1. CrNi₅ (P6̄2m, No. 189), (101̄0)-oriented surface, 7.4 Å film: r²SCAN (remark: doubtful) work function φ 4.22 eV
2. TaNi₆Cu₅ (P2/m, No. 10), (001)-oriented surface, 12.2 Å film: HSEsol work function φ 4.75 eV